Calculated properties

compound; symmetry; system; method; result
InGa4As3Sb2; R3m; (11-20) surface, 8.4 Å film; HSE06; computed smallest direct gap 1.588 eV
WIr₃Co₂; C2/m; -; PBEsol; bulk modulus B 313 GPa
AgCu₂Al₅; Cm; neutral Cu-site vacancy (next to 2 Ag, 5 Al and 5 Cu), 24-atom supercell; AM05; electronic DOS in a window of about ±0.4 eV centered on the Fermi energy 0.304 states/eV per atom
Ti₂Sn; Cmcm; -; r²SCAN; formation energy from the elements -0.35 eV/atom